DFT results

Task: estimate the r2SCAN result for Na₄CuPdF₈ [P1̄, triclinic] (ε_biax = +2.4% in the (001) plane).
Answer: distance from F to its farthest first-shell neighbor 1.981 Å and strain perpendicular to the (001) plane -2.457 %

Task: estimate the MACE-MPA-0 (machine-learned potential) result for Sr2HfZrO6 [Amm2] (remark: without LO-TO splitting).
Answer: highest phonon wavenumber at q = 0 (without LO–TO splitting) 783 cm⁻¹